Within the study of adsorption in HSE06+D4 (starting from r2SCAN's structures), the ordered W0.5Mo0.5Si2(110) surface (P4/mmm) is found to have an adsorption energy of O by HSE06+D4 of -1.14 eV.
Within the study of adsorption in HSE06+D4 (starting from r2SCAN+rVV10's structures), the (110) surface of AgAlTe2 (I-42d) is found to have an adsorption energy of O by HSE06+D4 of 0.71 eV, an adsorption energy of S by HSE06+D4 of -0.07 eV and an adsorption energy of O less that of S by HSE06+D4 of 0.786 eV.
The (010) surface of Zn3MoN4 (Pmn21) was studied in the study of adsorption in HSE06+D4 (starting from r2SCAN's structures), where its adsorption energy of O by HSE06+D4 equals 2.31 eV, its adsorption energy of S by HSE06+D4 equals 0.18 eV and its adsorption energy of O less that of S by HSE06+D4 equals 2.134 eV.
the SrGa2Te2Se2(011) surface (Cccm) was studied in the study of adsorption in HSE06+D4 (starting from r2SCAN+rVV10's structures), where its adsorption energy of O by HSE06+D4 equals 1.12 eV, its adsorption energy of S by HSE06+D4 equals -0.02 eV and its adsorption energy of O less that of S by HSE06+D4 equals 1.143 eV.
the Pd4Se(112) surface (P-42_1c) was studied in the study of adsorption in HSE06+D4 (starting from r2SCAN's structures), where its adsorption energy of O by HSE06+D4 equals 1.64 eV.
Within the study of adsorption in HSE06+D4 (starting from r2SCAN's structures), the tetragonal WSi2(001) surface (I4/mmm) is found to have an adsorption energy of O by HSE06+D4 of -0.383 eV.
Within the study of adsorption in HSE06+D4 (starting from r2SCAN+rVV10's structures), the ordered Hg0.25Zn0.75Te(102) surface (I-42m) is found to have an adsorption energy of O by HSE06+D4 of 1.90 eV, an adsorption energy of S by HSE06+D4 of 0.48 eV and an adsorption energy of O less that of S by HSE06+D4 of 1.416 eV.
the Hf2TiN(0001) surface (P6_3/mmc) was studied in the study of adsorption in HSE06+D4 (starting from r2SCAN's structures), where its adsorption energy of O by HSE06+D4 equals -4.336 eV.